Relaxed structures from a DFT study of interstitial B near the interface of HfO2/SiO2 on Si(001) (model 2)

They can include metastable forms and reference structures, such as a clean host or a free molecule. Learned potentials proposed many of the starting structures, and made any amorphous part.

A periodic cell (BH8Hf66O260Si244, charge -1), relaxed in HSE06:
579
Lattice="10.8885 10.8885 0 -10.8885 10.8885 0 -0.2638 -0.329 39.0348" pbc="T T T"
O -2.937 7.969 0.223
O 7.944 7.961 0.236
O 2.724 8.064 0.3
O 2.727 18.955 0.294
O -8.215 13.439 0.386
O 2.669 13.459 0.379
Si 1.639 6.886 0.621
Si -1.869 9.161 0.573
Si 9.006 9.159 0.576
Si -3.53 12.496 0.646
Si 1.642 17.777 0.62
Si -1.925 3.424 0.742
Si -4.056 6.869 0.686
Si 6.822 6.867 0.701
Si 1.575 12.309 0.742
Si 7.344 12.5 0.661
Si -1.921 14.314 0.741
Si -7.052 9.182 0.76
Si 3.836 9.178 0.759
Si -9.311 12.291 0.753
Si -7.14 14.583 0.813
Si 3.749 14.594 0.818
Si -0.121 8.012 1.761
Si -0.123 18.903 1.756
Si -2.869 5.226 1.924
Si -5.421 13.39 1.868
Si 5.461 13.398 1.878
Si -2.87 16.113 1.926
Si -0.12 2.518 1.968
Si -0.12 13.411 1.972
Si 2.615 5.298 2.078
Si -5.527 8.02 2.093
Si 5.356 8.023 2.104
Si -8.221 10.714 2.066
Si -2.799 10.745 2.053
Si 2.664 10.72 2.051
Si 8.084 10.746 2.06
Si 2.614 16.193 2.083
Si -1.433 6.623 3.21
Si -1.433 17.512 3.208
Si 1.202 3.93 3.348
Si 1.21 9.334 3.271
Si -6.794 12.077 3.322
Si 4.087 12.078 3.322
Si -4.2 14.791 3.332
Si 6.688 14.798 3.334
Si 1.208 20.217 3.275
Si 4.012 6.615 3.416
Si -4.195 9.422 3.405
Si 6.691 9.423 3.413
Si -1.373 12.025 3.396
Si 9.515 12.025 3.397
Si 1.202 14.822 3.351
Si 4.017 17.508 3.415
Si -2.78 7.989 4.635
Si -8.226 13.451 4.637
Si 2.66 13.452 4.64
Si -2.78 18.877 4.636
Si -0.131 5.3 4.685
Si 2.594 8.001 4.669
Si -0.052 10.667 4.736
Si -2.796 13.43 4.668
Si 8.092 13.432 4.667
Si -5.529 16.127 4.735
Si 5.359 16.131 4.738
Si -0.133 16.191 4.686
Si 2.596 18.889 4.67
Si -0.053 21.555 4.737
Si -5.543 10.741 4.772
Si 5.341 10.744 4.773
Si -1.465 3.917 6.041
Si -4.146 6.634 6.023
Si 1.257 6.637 6.036
Si -9.564 12.07 6.02
Si 1.322 12.07 6.021
Si -1.466 14.805 6.041
Si -4.146 17.52 6.021
Si 1.258 17.525 6.038
Si -1.446 9.326 6.059
Si -6.933 9.352 6.055
Si 3.954 9.351 6.055
Si -4.15 12.1 6.068
Si 6.737 12.102 6.066
Si -6.906 14.789 6.071
Si 3.982 14.79 6.072
Si -1.446 20.215 6.06
Si -0.063 2.545 7.361
Si -2.813 5.278 7.405
Si 2.62 5.284 7.402
Si -5.539 7.98 7.377
Si -0.084 7.978 7.419
Si 5.349 7.979 7.375
Si -8.257 10.719 7.425
Si -2.808 10.711 7.404
Si 2.63 10.719 7.426
Si 8.079 10.712 7.402
Si -5.513 13.45 7.424
Si -0.064 13.434 7.362
Si 5.375 13.451 7.425
Si -2.814 16.166 7.405
Si 2.62 16.172 7.404
Si -0.084 18.867 7.42
Si 1.269 3.911 8.745
Si -4.177 9.333 8.74
Si 6.711 9.333 8.739
Si -1.432 12.085 8.735
Si 9.456 12.085 8.733
Si 1.269 14.799 8.746
Si -1.452 6.622 8.765
Si 3.99 6.638 8.766
Si 1.265 9.349 8.775
Si -6.873 12.072 8.752
Si 4.016 12.072 8.751
Si -4.16 14.823 8.786
Si 6.729 14.824 8.787
Si -1.452 17.511 8.764
Si 3.99 17.527 8.767
Si 1.266 20.238 8.775
Si -0.105 5.254 10.111
Si -2.816 7.982 10.115
Si 2.637 8.005 10.147
Si -5.526 10.696 10.092
Si -0.132 10.689 10.105
Si 5.363 10.696 10.092
Si 2.661 13.45 10.081
Si -8.228 13.45 10.081
Si -2.75 13.473 10.119
Si 8.139 13.473 10.119
Si -0.106 16.143 10.111
Si -5.537 16.176 10.137
Si 5.352 16.176 10.138
Si -2.817 18.871 10.115
Si 2.637 18.894 10.147
Si -0.133 21.577 10.105
Si -9.625 12.074 11.359
Si -4.126 12.062 11.38
Si 1.264 12.074 11.358
Si 6.762 12.062 11.38
Si -4.162 6.638 11.498
Si 1.229 6.622 11.454
Si -1.493 9.339 11.505
Si -6.869 9.374 11.503
Si 4.019 9.373 11.503
Si -6.875 14.787 11.481
Si 4.013 14.787 11.481
Si -4.162 17.527 11.497
Si 1.228 17.512 11.454
Si -1.493 20.229 11.506
Si -1.416 3.94 11.558
Si -1.416 14.829 11.557
Si 0.022 2.514 12.807
Si 2.602 5.272 12.785
Si -2.858 10.746 12.834
Si 8.03 10.746 12.836
Si -8.304 10.775 12.753
Si 2.584 10.774 12.753
Si -5.442 13.385 12.755
Si 0.023 13.403 12.804
Si 5.447 13.385 12.756
Si 2.603 16.162 12.784
Si -2.839 5.297 12.922
Si -0.148 7.944 12.853
Si -5.471 8.034 12.868
Si 5.417 8.033 12.869
Si -2.839 16.186 12.921
Si -0.148 18.834 12.853
Si -1.399 1.185 14.111
Si 3.999 6.625 14.092
Si 1.261 9.361 14.081
Si -6.918 12.139 14.076
Si -1.397 12.073 14.106
Si 3.97 12.138 14.075
Si 4 17.514 14.091
Si 1.261 20.251 14.081
Si 1.38 3.842 14.221
Si -4.156 14.703 14.228
Si 1.379 14.732 14.22
Si 6.732 14.702 14.23
Si -1.541 6.691 14.35
Si -4.226 9.482 14.309
Si 6.662 9.482 14.31
Si -1.542 17.581 14.35
Si -5.927 15.782 15.304
Si 4.96 15.782 15.303
Si -0.341 4.931 15.369
Si -8.087 8.174 15.364
Si 2.801 8.172 15.366
Si -0.237 10.539 15.424
Si -7.494 13.999 15.414
Si 3.393 13.999 15.412
Si -0.341 15.821 15.369
Si -0.237 21.428 15.426
Si -2.506 2.665 15.542
Si -6.013 10.543 15.53
Si 4.873 10.542 15.53
Si -2.504 13.554 15.534
Si -2.606 8.464 15.683
Si 8.281 8.465 15.686
O -1.461 3.866 15.891
O -7.018 9.3 15.884
O 3.869 9.298 15.885
O -1.46 14.754 15.889
O -1.355 9.468 15.989
O -1.354 20.356 15.991
O 2.07 7.482 16.639
H -10.475 11.173 16.605
H 0.413 11.174 16.603
O 2.071 18.373 16.638
H 5.268 5.245 16.718
O 0.459 5.343 16.701
H 5.266 16.133 16.718
O 0.457 16.235 16.701
O -2.831 12.787 16.929
O 8.055 12.794 16.941
O -5.832 11.293 16.971
O 5.052 11.294 16.97
O -7.091 13.595 16.979
O 3.792 13.595 16.978
O -3.324 8.327 17.162
O 7.563 8.331 17.166
Si 1.187 6.479 17.528
Si 1.189 17.369 17.527
Si -6.235 12.572 17.899
Si 4.645 12.571 17.899
O 0.01 7.336 18.212
O 0.014 18.228 18.214
Si -3.271 12.349 18.431
Si 7.608 12.352 18.441
O 2.143 5.637 18.531
O -3.314 10.713 18.483
O 7.57 10.716 18.489
O 2.15 16.526 18.524
Si -3.31 9.103 18.597
Si 7.577 9.105 18.602
O -4.796 12.955 18.578
O 6.082 12.954 18.582
O -6.983 7.433 19.062
O 3.895 7.435 19.062
O -7.287 12.382 19.14
O 3.586 12.376 19.134
O -1.995 8.61 19.404
O -6.739 9.965 19.381
O 4.149 9.965 19.381
O -1.993 19.504 19.406
O -4.569 8.545 19.48
O 6.316 8.545 19.483
O -2.229 12.916 19.533
O -2.247 2.032 19.55
Si -0.552 7.895 19.608
Si -0.549 18.789 19.609
Si 3.075 6.196 19.713
Si 3.082 17.082 19.707
Si -6.14 8.553 19.863
Si 4.743 8.551 19.863
Si -7.259 11.216 20.232
Si 3.627 11.216 20.231
O 4.186 5.183 20.255
O 0.567 8.777 20.291
O 4.184 16.066 20.261
O 0.573 19.668 20.292
O -0.43 3.811 20.57
O -0.942 6.599 20.564
O -0.421 14.702 20.55
O -0.938 17.493 20.565
Si -1.245 2.408 20.814
O -4.108 5.803 20.784
Si -1.232 13.297 20.798
O -4.096 16.688 20.782
O 2.017 6.577 20.906
O -8.674 10.783 20.933
O 2.221 10.775 20.948
O 2.024 17.468 20.896
O -0.162 1.16 20.995
O -0.144 12.056 20.99
Si -5.467 16.012 21.298
Si 5.416 16.012 21.307
O -6.643 8.386 21.409
O 4.236 8.38 21.408
O -6.311 11.551 21.478
O 4.59 11.568 21.461
Hf -2.629 6.703 21.72
Hf 1.94 8.517 21.734
O -3.912 10.454 21.715
O 6.99 10.47 21.73
O -5.317 14.463 21.677
O 5.564 14.463 21.691
Hf -2.622 17.591 21.722
Hf 1.957 19.403 21.725
Hf 0.244 5.248 21.836
Hf 0.253 16.129 21.824
Si -9.877 11.442 21.916
Si 1.016 11.443 21.925
O -2.114 2.455 22.187
O -1.789 8.639 22.236
O -2.109 13.343 22.165
O -1.787 19.54 22.248
Si -5.197 11.098 22.514
Si 5.683 11.096 22.512
O 6.82 7.953 22.634
O -4.06 7.957 22.664
Si -3.185 9.36 22.677
Si 7.692 9.352 22.682
O -10.207 10.026 22.688
O 0.666 10.03 22.691
O -1.676 5.447 22.82
O -5.804 5.771 22.812
O 5.08 5.77 22.799
O -1.658 16.332 22.814
O -9.225 12.476 22.921
O 1.674 12.473 22.93
O 0.564 7.377 22.982
O 0.015 14.583 23.039
O 0.589 18.262 22.965
O 0.005 3.709 23.06
O 2.022 5.043 23.134
O 2.037 15.921 23.115
O -4.8 12.37 23.44
O -7.954 8.194 23.52
O 2.914 8.194 23.52
O 6.071 12.368 23.451
Hf 4.918 7.73 23.631
O 5.365 9.965 23.649
Hf -5.458 14.407 23.618
Hf 5.419 14.407 23.629
Hf -5.956 7.727 23.657
O -5.487 9.98 23.683
Hf -1.756 3.336 23.936
Hf -1.75 14.213 23.916
Hf -0.492 19.759 24.047
Hf 1.63 3.2 24.12
Hf -0.53 8.882 24.056
O 8.089 10.032 24.092
O -2.736 10.079 24.05
Hf 1.629 14.093 24.123
O -3.657 14.877 24.247
O -3.678 3.988 24.271
O -7.202 13.702 24.283
O 3.687 13.703 24.317
Hf 1.951 6.58 24.482
Hf 1.969 17.459 24.466
O -1.942 7.754 25.014
O -1.92 18.615 24.962
O -0.114 2.425 25.215
O 3.808 6.575 25.188
Hf -4.182 11.277 25.224
Hf 6.714 11.3 25.225
O -0.109 13.309 25.205
O 3.827 17.448 25.182
O -4.743 7.537 25.323
O 6.148 7.515 25.267
O -2.599 12.745 25.25
O 8.288 12.76 25.275
O 0.656 16.11 25.325
O 0.638 5.248 25.363
O 0.077 10.265 25.432
O 0.077 21.144 25.435
O 0.648 7.843 25.619
O 0.664 18.713 25.591
O -5.651 15.279 25.799
O -1.79 4.499 25.908
O 5.224 15.272 25.863
O -1.776 15.373 25.9
O 2.067 3.368 26.125
O -5.04 12.872 26.068
O 5.837 12.87 26.106
O 2.06 14.244 26.14
Hf -0.9 17.231 26.113
Hf -0.917 6.359 26.154
Hf -1.058 0.842 26.323
Hf -1.07 11.733 26.291
Hf -3.706 3.619 26.399
Hf 7.52 8.564 26.408
O 5.727 10.06 26.414
Hf -6.941 13.643 26.391
Hf 3.931 13.634 26.425
Hf -3.704 14.509 26.378
Hf -3.394 8.567 26.506
O -5.153 10.064 26.476
O -2.657 10.484 26.533
O 8.235 10.491 26.54
Hf -5.721 6.297 26.784
Hf 5.169 6.301 26.763
Hf 0.234 3.716 27.019
Hf 0.237 14.598 27.021
O -7.767 8.786 27.227
O 3.092 8.829 27.237
Hf -9.666 9.448 27.194
Hf 1.192 9.43 27.181
O -7.493 11.881 27.259
O 3.349 11.86 27.253
O -4.039 5.245 27.532
O -1.92 7.562 27.523
O -4.044 16.137 27.495
O -1.93 18.424 27.465
O -1.139 2.343 27.697
O -1.147 13.221 27.678
O 6.264 7.813 27.794
O -0.146 16.437 27.836
O 0.087 0.07 27.893
O -0.19 5.541 27.876
O -4.628 7.776 27.889
O 0.054 10.949 27.896
Hf 4.519 10.137 28.106
Hf -6.405 10.128 28.164
O 3.836 6.249 28.267
O -3.655 13.697 28.275
O 7.237 13.694 28.292
O -6.923 14.433 28.252
O 3.869 14.37 28.327
O 3.818 17.078 28.256
O 0.74 18.876 28.444
O 1.138 2.684 28.482
O 0.742 8.006 28.482
O 1.12 13.593 28.522
O 6.498 10.149 29.035
O -4.432 10.118 29.123
O -8.577 9.987 29.184
O 2.308 10.06 29.23
Hf 2.89 12.747 29.179
Hf -7.951 12.882 29.154
Hf -0.963 7.11 29.343
Hf 2.729 7.778 29.309
Hf -0.956 17.997 29.285
Hf 2.706 18.609 29.276
O 4.63 11.732 29.411
Hf -0.331 1.421 29.502
Hf -3.712 4.492 29.533
O -6.307 11.72 29.48
Hf -0.388 12.273 29.456
Hf -3.701 15.395 29.51
O 4.487 8.66 29.633
Hf -4.306 12.192 29.577
Hf 6.63 12.166 29.568
O -6.443 8.605 29.676
O -2.293 11.678 29.653
O 8.642 11.675 29.668
O -1.951 16.28 29.693
O -2.01 5.437 29.777
Hf 6.443 8.165 29.834
O 6.035 6.113 29.919
Hf -4.512 8.123 29.94
Hf 4.178 4.855 30.021
O -4.969 6.01 29.99
Hf 4.122 15.657 30
O -2.364 8.409 30.146
O -2.313 19.329 30.054
O -5.224 14.106 30.24
O 5.658 14.083 30.255
O -9.263 12.144 30.522
O 1.49 12.143 30.504
O 2.715 16.933 30.529
O 2.822 3.453 30.613
O 2.819 6.16 30.588
O -0.418 10.509 30.822
O 10.531 10.499 30.797
O 2.886 14.157 30.792
O -0.37 2.819 31.009
O -0.11 6.352 30.989
O -0.398 13.741 31.045
O -0.194 17.334 31.021
O 1.739 8.245 31.103
O 1.748 19.116 31.064
Hf -9.254 10.211 31.211
Hf 1.602 10.201 31.221
Hf 8.552 10.326 31.25
Hf -2.403 10.336 31.256
O -3.037 3.78 31.362
O -3.058 14.763 31.358
O -3.912 12.002 31.503
O 6.996 11.979 31.514
Hf -1.128 4.627 31.566
Hf -1.202 15.603 31.571
O -4.162 9.24 31.739
O 6.813 9.178 31.666
Hf 1.383 13.624 32.02
O -5.838 15.849 32.019
Hf 1.626 2.702 32.122
O 3.354 10.378 32.099
O 4.922 15.59 32.136
O -7.534 10.158 32.204
Hf 1.538 17.432 32.246
Hf 1.574 6.487 32.273
Hf 6.147 13.753 32.304
Hf -4.768 13.761 32.356
O 0.864 4.543 32.523
O -5.374 7.307 32.53
O 0.812 15.479 32.482
O 5.276 7.565 32.699
O 4.614 12.565 32.822
B -6.973 13.128 32.754
O 1.132 11.657 32.936
O -9.822 11.543 32.95
Si -6.138 5.977 33.137
Si 6.183 8.82 33.133
Si 4.751 6.08 33.152
Si -4.664 8.627 33.163
O -2.041 10.351 33.236
O 8.874 10.354 33.228
O -6.059 12.145 33.161
O -1.832 5.272 33.292
Si 4.184 11.087 33.269
O -1.865 16.261 33.301
O 3.207 17.199 33.326
O 3.18 6.205 33.414
Si -6.791 10.69 33.495
O 0.582 7.574 33.6
O 0.582 18.466 33.63
O 5.377 10.087 33.727
O -5.671 9.618 33.953
O -3.405 8.367 34.151
O 7.385 8.482 34.175
O -4.382 14.194 34.229
O 6.539 14.197 34.186
Si 1.686 11.839 34.445
O 1.592 13.527 34.416
O 1.534 2.546 34.494
O -5.318 5.742 34.498
O 5.64 5.791 34.466
Si -9.279 11.747 34.452
Si -2.308 9.515 34.592
Si 8.556 9.555 34.598
O 3.178 11.283 34.572
O -7.843 11.035 34.696
Si -1.646 5.113 34.868
Si -1.651 16.033 34.867
O -0.701 14.705 35.036
O -0.725 3.787 35.129
Si 0.037 7.62 35.094
Si 0.023 18.523 35.12
Si -4.508 4.531 35.2
O -0.939 8.911 35.227
Si -4.509 15.452 35.199
O -0.989 19.783 35.234
O -0.879 6.36 35.521
Si 0.777 3.517 35.615
Si 0.795 14.461 35.555
O -0.866 17.247 35.559
O -3.035 4.985 35.678
O -10.214 11.263 35.681
O 0.781 11.297 35.657
O -3.021 15.857 35.691
O 1.619 4.853 35.832
O -2.982 10.349 35.834
O 7.927 10.426 35.835
O 1.628 15.794 35.797
O 1.317 7.511 36.122
O 1.313 18.432 36.144
O 5.482 15.142 36.517
O -5.415 15.184 36.509
Si 1.907 6.144 36.773
Si 1.92 17.061 36.775
O 0.721 13.554 36.892
O 0.72 2.631 36.967
O 3.52 6.177 36.986
Si 0.237 12.01 37.011
O 3.537 17.065 36.973
Si 0.214 1.094 37.055
O -1.361 11.936 37.104
O -1.382 1.075 37.215
Si -2.535 10.836 37.302
Si 8.332 10.856 37.328
Si 4.67 5.187 37.569
Si 4.684 16.068 37.561
O -3.758 11.54 38.132
O 1.124 5.886 38.189
O -1.9 9.623 38.197
O 8.953 9.613 38.193
O 7.092 11.537 38.152
O 1.142 16.772 38.186
O 0.857 11.343 38.34
H -1.818 3.497 38.397
O -5.132 6.053 38.401
O 5.734 6.057 38.424
O -10.026 11.295 38.365
H -1.805 14.377 38.394
O 3.951 4.091 38.494
O 3.955 14.996 38.502
H -6.691 9.448 38.586
H 4.201 9.436 38.583
